Relaxed structures from a DFT study of Ru(EtCp)2 adsorbed on Al-terminated RuAl(100) precovered with 6.2 CH3 per nm²

They can include metastable forms and reference structures, such as a clean host or a free molecule. Learned potentials proposed many of the starting structures, and made any amorphous part.

A slab (Al72C24H48Ru55), relaxed in rev-vdW-DF2 with the first 72 atoms held:
199
Lattice="12.6974 0 0 0 12.6974 0 0 0 30" pbc="T T F"
Al 0 0 6
Al 4.233 0 6
Al 8.465 0 6
Al 2.116 2.116 6
Al 6.349 2.116 6
Al 10.581 2.116 6
Al 0 4.233 6
Al 4.233 4.233 6
Al 8.465 4.233 6
Al 2.116 6.349 6
Al 6.349 6.349 6
Al 10.581 6.349 6
Al 0 8.465 6
Al 4.233 8.465 6
Al 8.465 8.465 6
Al 2.116 10.581 6
Al 6.349 10.581 6
Al 10.581 10.581 6
Ru 2.116 0 7.496
Ru 6.349 0 7.496
Ru 10.581 0 7.496
Ru 0 2.116 7.496
Ru 4.233 2.116 7.496
Ru 8.465 2.116 7.496
Ru 2.116 4.233 7.496
Ru 6.349 4.233 7.496
Ru 10.581 4.233 7.496
Ru 0 6.349 7.496
Ru 4.233 6.349 7.496
Ru 8.465 6.349 7.496
Ru 2.116 8.465 7.496
Ru 6.349 8.465 7.496
Ru 10.581 8.465 7.496
Ru 0 10.581 7.496
Ru 4.233 10.581 7.496
Ru 8.465 10.581 7.496
Al 0 0 8.993
Al 4.233 0 8.993
Al 8.465 0 8.993
Al 2.116 2.116 8.993
Al 6.349 2.116 8.993
Al 10.581 2.116 8.993
Al 0 4.233 8.993
Al 4.233 4.233 8.993
Al 8.465 4.233 8.993
Al 2.116 6.349 8.993
Al 6.349 6.349 8.993
Al 10.581 6.349 8.993
Al 0 8.465 8.993
Al 4.233 8.465 8.993
Al 8.465 8.465 8.993
Al 2.116 10.581 8.993
Al 6.349 10.581 8.993
Al 10.581 10.581 8.993
Ru 2.116 0 10.489
Ru 6.349 0 10.489
Ru 10.581 0 10.489
Ru 0 2.116 10.489
Ru 4.233 2.116 10.489
Ru 8.465 2.116 10.489
Ru 2.116 4.233 10.489
Ru 6.349 4.233 10.489
Ru 10.581 4.233 10.489
Ru 0 6.349 10.489
Ru 4.233 6.349 10.489
Ru 8.465 6.349 10.489
Ru 2.116 8.465 10.489
Ru 6.349 8.465 10.489
Ru 10.581 8.465 10.489
Ru 0 10.581 10.489
Ru 4.233 10.581 10.489
Ru 8.465 10.581 10.489
Al 6.347 6.348 11.945
Al 0 0.001 11.962
Al 4.237 0.004 11.965
Al 2.12 2.114 11.992
Al 6.341 2.12 11.98
Al 10.589 2.118 11.984
Al 0.007 4.228 11.978
Al 4.217 4.228 11.982
Al 8.468 4.226 11.958
Al 2.116 6.349 11.959
Al 10.584 6.355 11.956
Al -0.001 8.463 11.989
Al 4.229 8.472 11.986
Al 8.47 8.473 11.978
Al 2.11 10.579 11.982
Al 6.347 10.587 11.974
Al 10.585 10.581 11.984
Al 8.462 12.681 11.954
Ru 6.348 0.034 13.49
Ru 10.582 0.003 13.472
Ru 8.47 2.115 13.497
Ru -0.001 2.165 13.546
Ru 2.109 4.18 13.533
Ru 6.313 4.203 13.505
Ru 10.616 4.194 13.526
Ru 0 6.347 13.46
Ru 4.23 6.354 13.461
Ru 8.468 6.369 13.452
Ru 2.116 8.513 13.542
Ru 6.349 8.474 13.511
Ru 4.201 10.543 13.539
Ru 8.494 10.529 13.539
Ru 12.693 10.526 13.532
Ru 2.12 12.695 13.466
Ru 4.235 2.166 13.56
Ru 10.582 8.514 13.55
Al 4.23 0.003 14.736
Al 8.466 4.249 14.72
Al 2.114 6.349 14.705
Al 6.344 6.334 14.712
Al 10.586 6.353 14.715
Al 0.002 12.695 14.707
Al 8.47 12.675 14.723
Al 6.346 10.606 14.77
Al 2.113 2.067 15.081
Al 6.365 2.131 15.068
Al 10.573 2.08 15.076
Al 0.018 4.278 15.086
Al 4.198 4.287 15.075
Al 0.002 8.411 15.082
Al 4.239 8.425 15.075
Al 8.46 8.425 15.073
Al 2.089 10.622 15.084
Al 10.602 10.629 15.088
C 6.605 2.287 17.044
C 8.338 8.052 17.035
C 2.121 1.842 17.068
C 10.459 1.938 17.069
C 12.654 4.534 17.068
C 4.192 4.584 17.055
C 0.008 8.169 17.068
C 4.381 8.272 17.059
C 2.049 10.866 17.066
C 10.556 10.88 17.074
H 7.917 7.043 17.203
H 6.745 3.351 17.306
H 1.298 1.193 17.414
H 9.718 1.183 17.382
H 3.059 1.37 17.411
H 7.504 1.755 17.395
H 0.832 5.096 17.436
H 5.084 5.144 17.389
H 11.76 5.112 17.366
H 3.314 5.176 17.368
H 0.907 7.623 17.404
H 5.204 7.597 17.353
H 11.834 7.58 17.403
H 1.075 11.263 17.401
H 11.442 11.431 17.438
H 9.676 11.468 17.383
H 2.814 11.587 17.391
H 11.42 1.64 17.521
H 10.165 2.893 17.538
H 3.462 7.882 17.529
H 9.318 8.075 17.541
H 4.592 9.251 17.52
H 7.521 12.251 17.536
H 2.032 2.798 17.604
H 4.167 3.643 17.623
H 12.62 3.584 17.62
H 7.679 8.763 17.558
H 12.684 9.123 17.613
H 2.225 9.929 17.614
H 10.518 9.928 17.623
H 5.761 1.925 17.651
H 4.843 12.62 17.825
C 6.866 11.69 18.2
C 5.451 11.893 18.359
C 7.266 10.657 19.112
H 8.277 10.277 19.239
C 4.988 10.978 19.362
H 4.988 2.875 19.698
H 3.958 10.878 19.695
C 6.106 10.203 19.828
H 7.609 2.321 19.941
H 3.36 0.94 19.995
H 5.884 8.13 20.209
Ru 6.46 12.336 20.24
H 2.6 2.517 20.315
C 7.227 1.637 20.696
C 3.365 1.811 20.667
C 4.744 2.469 20.694
C 6.068 9.054 20.79
C 5.859 1.564 21.13
H 7.067 8.938 21.242
H 9.059 0.478 21.305
C 7.992 0.661 21.413
H 4.718 3.34 21.375
H 3.995 9.228 21.458
H 3.064 1.465 21.668
C 5.008 9.181 21.884
C 5.79 0.526 22.122
C 7.1 12.669 22.299
H 5.168 10.094 22.477
H 5.041 8.316 22.561
H 4.894 0.214 22.654
H 7.371 11.871 22.986

A slab (Al72C24H48Ru55), relaxed in rev-vdW-DF2 with the first 72 atoms held:
199
Lattice="12.6974 0 0 0 12.6974 0 0 0 30" pbc="T T F"
Al 0 0 6
Al 4.233 0 6
Al 8.465 0 6
Al 2.116 2.116 6
Al 6.349 2.116 6
Al 10.581 2.116 6
Al 0 4.233 6
Al 4.233 4.233 6
Al 8.465 4.233 6
Al 2.116 6.349 6
Al 6.349 6.349 6
Al 10.581 6.349 6
Al 0 8.465 6
Al 4.233 8.465 6
Al 8.465 8.465 6
Al 2.116 10.581 6
Al 6.349 10.581 6
Al 10.581 10.581 6
Ru 2.116 0 7.496
Ru 6.349 0 7.496
Ru 10.581 0 7.496
Ru 0 2.116 7.496
Ru 4.233 2.116 7.496
Ru 8.465 2.116 7.496
Ru 2.116 4.233 7.496
Ru 6.349 4.233 7.496
Ru 10.581 4.233 7.496
Ru 0 6.349 7.496
Ru 4.233 6.349 7.496
Ru 8.465 6.349 7.496
Ru 2.116 8.465 7.496
Ru 6.349 8.465 7.496
Ru 10.581 8.465 7.496
Ru 0 10.581 7.496
Ru 4.233 10.581 7.496
Ru 8.465 10.581 7.496
Al 0 0 8.993
Al 4.233 0 8.993
Al 8.465 0 8.993
Al 2.116 2.116 8.993
Al 6.349 2.116 8.993
Al 10.581 2.116 8.993
Al 0 4.233 8.993
Al 4.233 4.233 8.993
Al 8.465 4.233 8.993
Al 2.116 6.349 8.993
Al 6.349 6.349 8.993
Al 10.581 6.349 8.993
Al 0 8.465 8.993
Al 4.233 8.465 8.993
Al 8.465 8.465 8.993
Al 2.116 10.581 8.993
Al 6.349 10.581 8.993
Al 10.581 10.581 8.993
Ru 2.116 0 10.489
Ru 6.349 0 10.489
Ru 10.581 0 10.489
Ru 0 2.116 10.489
Ru 4.233 2.116 10.489
Ru 8.465 2.116 10.489
Ru 2.116 4.233 10.489
Ru 6.349 4.233 10.489
Ru 10.581 4.233 10.489
Ru 0 6.349 10.489
Ru 4.233 6.349 10.489
Ru 8.465 6.349 10.489
Ru 2.116 8.465 10.489
Ru 6.349 8.465 10.489
Ru 10.581 8.465 10.489
Ru 0 10.581 10.489
Ru 4.233 10.581 10.489
Ru 8.465 10.581 10.489
Al 10.582 2.106 11.948
Al 4.228 0.001 11.981
Al 2.112 2.113 11.956
Al 6.352 2.116 11.954
Al 0.005 4.24 11.986
Al 4.231 4.236 11.981
Al 8.458 4.239 11.984
Al 2.124 6.346 11.982
Al 10.581 6.34 11.96
Al 6.346 6.352 11.979
Al 0.003 8.473 11.96
Al 4.233 8.466 11.96
Al 8.464 8.468 11.958
Al 2.116 10.579 11.986
Al 6.35 10.581 11.981
Al 10.584 10.59 11.975
Al 8.462 12.691 11.991
Al 12.696 12.69 11.993
Ru 4.232 2.12 13.444
Ru 0.002 2.122 13.462
Ru 8.463 2.118 13.459
Ru 10.578 4.235 13.498
Ru 2.118 4.275 13.537
Ru 6.346 4.283 13.535
Ru 0.034 6.318 13.534
Ru 4.24 6.295 13.526
Ru 8.432 6.31 13.541
Ru 2.112 8.461 13.471
Ru 6.355 8.468 13.472
Ru 10.585 8.467 13.455
Ru 4.239 10.639 13.523
Ru 2.112 12.646 13.54
Ru 6.339 12.648 13.537
Ru 10.579 12.669 13.531
Ru 0.028 10.624 13.569
Ru 8.44 10.623 13.551
Al 2.121 2.115 14.702
Al 6.343 2.118 14.694
Al 10.578 2.108 14.71
Al 10.582 6.355 14.746
Al 4.234 8.466 14.691
Al 8.472 8.464 14.731
Al 12.696 8.464 14.746
Al 10.578 10.541 14.841
Al -0.001 0.055 15.078
Al 4.22 0.066 15.069
Al 8.446 0.054 15.062
Al 4.235 4.179 15.07
Al 8.46 4.186 15.062
Al 12.694 4.202 15.055
Al 2.156 6.379 15.069
Al 6.325 6.395 15.084
Al 2.156 10.532 15.08
Al 6.328 10.542 15.086
C 4.136 0.398 17.046
C 8.442 0.339 17.058
C 12.636 0.416 17.058
C 4.255 3.931 17.057
C 8.489 3.969 17.052
C 12.565 4.14 17.052
C 2.166 6.558 17.06
C 6.328 6.63 17.073
C 2.358 10.215 17.052
C 6.269 10.37 17.081
H 9.888 11.128 17.056
H 12.682 1.506 17.213
H 3.297 1.073 17.292
H 7.681 1.099 17.306
H 3.42 10.031 17.286
C 10.363 10.172 17.3
H 9.404 0.737 17.43
H 5.052 0.889 17.417
H 5.111 3.311 17.377
H 3.344 3.416 17.409
H 9.339 3.354 17.393
H 7.571 3.474 17.414
H 11.678 3.58 17.396
H 1.242 7.059 17.387
H 5.416 7.143 17.424
H 3.014 7.164 17.421
H 7.184 7.246 17.398
H 1.809 9.315 17.366
H 5.634 9.527 17.402
H 12.564 10.681 17.421
H 0.75 3.684 17.532
H 12.481 5.16 17.457
H 7.266 10.196 17.511
H 11.712 0.07 17.552
H 4.321 4.882 17.6
H 8.548 4.934 17.574
H 2.208 5.589 17.576
H 6.392 5.676 17.615
C 11.765 9.977 17.614
H 5.881 11.278 17.562
H 3.992 12.182 17.637
H 0.79 12.686 17.613
H 8.582 8.82 17.702
C 9.657 8.986 17.746
H 2.041 11.051 17.694
H 8.192 12.15 17.66
H 10.391 5.982 17.95
C 11.903 8.68 18.204
C 10.607 8.065 18.299
H 0.138 8.248 18.559
C 10.307 6.685 18.8
H 9.252 6.644 19.119
Ru 10.618 9.955 19.446
H 12.275 6.178 19.611
C 11.22 6.2 19.924
H 1.263 10.031 19.982
H 9.277 12.481 20.066
H 10.948 5.179 20.225
C 9.811 11.664 20.547
H 11.948 12.348 20.458
H 11.139 6.858 20.802
C 11.227 11.59 20.754
H 8.166 10.213 21.044
C 1.357 10.357 21.028
H 1.426 11.455 21.031
C 9.224 10.463 21.058
H 2.305 9.966 21.423
C 11.531 10.338 21.396
C 10.281 9.648 21.579
H 0.171 8.762 21.896
C 0.178 9.864 21.867
H 10.162 8.675 22.051
H 0.311 10.194 22.914
